Calculated properties

Formula, Symmetry, System, Method, Remark, ΔE_sub [eV]
trigonal ordered Cd₀.₇₅Zn₀.₂₅Se, "P3m1, #156", "Ga(Cd) defect (site 1 of 3), 1 out of 12", GGA-PBE, doubtful: it includes the strain energy of another functional's geometry, 0.68
B2AlAsSb2, P3m1, "Se substituting for Sb (4-fold site), 1 in 8", GGA-PBEsol, -, 0.87
TaSi4C5, P3m1, "P substituting for C (site 3 of 5), 1 in 20", LAK, doubtful: it includes the strain energy of another functional's geometry, 0.08
rhombohedral Zr₂Hf₂CN₃, "R3̄m, #166", "W(Zr) defect, 1 out of 8", GGA-PBEsol, -, 3.69
monoclinic tantalum niobium nitride (Ta₅NbN₃), "Cm, #8", "O(N) defect (site 2 of 2), 1 out of 9", SevenNet-l3i5 (machine-learned potential), -, -0.02
trigonal Al₃Ga₃N₅P, "P3m1, #156", "Pb(Al) defect (site 2 of 3), 1 out of 9", r2SCAN+rVV10, doubtful: it includes the strain energy of another functional's geometry, 5.11
rock-salt LiCl, "Fm3̄m, #225", "Pt(Li) defect, 1 out of 16", GGA-PBE, doubtful: it includes the strain energy of another functional's geometry, 5.82
PtAl2, I4/mmm, "Pd substituting for Pt, under +1% of biaxial strain in the (001) plane, 1 in 8", GGA-PBE, doubtful: it includes the strain energy of another functional's geometry, 0.94
trigonal Ga₄TeSe₂S, "P3m1, #156", "Br(S) defect, 1 out of 4", PBE+D3, doubtful: it includes the strain energy of another functional's geometry, 0.77
HgMg4ZnS4Se2, Cm, "Bi substituting for S (site 1 of 4), 1 in 8", DFT-LDA, doubtful: it includes the strain energy of another functional's geometry, 3.89
monoclinic Pb₂SnSe₂Te, "C2/m, #12", "Ga(Sn) defect, 1 out of 5", DFT-LDA, doubtful, 0.12
Ni2Al5, P63/mmc, "Pt substituting for Ni (9-fold site), 1 in 8", DFT-LDA, doubtful: it includes the strain energy of another functional's geometry, -0.53
cubic Ir-In-Bi compound IrInBi, "F4̄3m, #216", "Sb(Bi) defect, 1 out of 8", vdW-DF-C09, doubtful: it includes the strain energy of another functional's geometry, -0.49
tetragonal strontium zirconium titanium oxide (Sr₂ZrTiO₆), "I4/m, #87", "P(O) defect (6-fold site), 1 out of 24", MACE-MPA-0 (machine-learned potential), -, 6.89
CoAl3, P4/mmm, "Au substituting for Co, 1 in 8", r2SCAN+rVV10, -, 0.85
rhombohedral GeSb₂SeTe₃, "R3m, #160", "Cl(Se) defect, -1.5% biaxial strain in the (0001) plane (indexed on the ordered cell), 1 in 4", rVV10, -, -0.38
rhombohedral gallium aluminum oxide (GaAlO₃), "R3, #146", "Si(Al) defect (site 2 of 2), 1 out of 8", DFT-LDA, doubtful: it includes the strain energy of another functional's geometry, 3.23
rock-salt HfC, Fm-3m, "Cl substituting for C, 1 in 16", GGA-PBEsol, doubtful: it includes the strain energy of another functional's geometry, 0.50
ScVSe2Te2, P-6m2, "Sb substituting for Se, 1 in 8", PET-OMat-S (machine-learned potential), doubtful: it includes the strain energy of another functional's geometry, 1.20
trigonal ordered In₀.₂₅Ga₀.₇₅N, "P3m1, #156", "Fe(Ga) defect (site 3 of 3), 1 out of 12", MACE-MPA-0 (machine-learned potential), -, 2.40
Si7Ge6Sn, Cm, "P substituting for Si (site 6 of 7), 1 in 21", PET-OMat-S (machine-learned potential), -, 0.28
monoclinic Hf₂CN, "P2/m, #10", "H(N) defect (site 1 of 2), 1 out of 6", SCAN, doubtful: it includes the strain energy of another functional's geometry, 3.24
galena (PbS), -, "Te(S) defect, 1 out of 16", PET-OMat-S (machine-learned potential), -, 0.66
trigonal iridium telluride (IrTe₂), "P3̄m1, #164", "I(Te) defect, 1 out of 18", PET-OMAD-S (machine-learned potential), doubtful: it includes the strain energy of another functional's geometry, 0.12
rhombohedral GeSb₂S₂Te₂, "R3m, #160", "Si(Sb) defect (next to 3 S and 3 Te), 1 out of 8", DFT-LDA, -, -0.04
Sn2Si4C5Ge, Pm, "Bi substituting for Sn (4-fold site), 1 in 4", DFT-LDA, doubtful: it includes the strain energy of another functional's geometry, 0.89
WTi3C4, R-3m, "Mo substituting for Ti (site 2 of 2), 1 in 12", GGA-PBE, -, 1.42
Bi₂Sb₂SeTe₅, -, "Ge(Sb) defect in a sheet, 1 out of 4", GGA-PBEsol, doubtful, 0.62
triclinic ordered In₀.₅Ga₀.₅Sb, "P1, #1", "Se(Sb) defect (next to 2 Ga and 2 In), 1 out of 18", GGA-PBE, doubtful: it includes the strain energy of another functional's geometry, -0.55
trigonal scandium aluminum selenide (ScAlSe₃), "P3m1, #156", "Pb(Al) defect, 1 out of 7", DFT-LDA, doubtful: it includes the strain energy of another functional's geometry, 2.20
tetragonal yttrium scandium indium nitride (YScInN₃), "I4mm, #107", "Al(Sc) defect, 1 out of 5", SevenNet-l3i5 (machine-learned potential), -, 2.38
alpha-Si₃N₄, -, "O(N) defect (site 4 of 4), 1 out of 16", revPBE, doubtful: it includes the strain energy of another functional's geometry, 1.68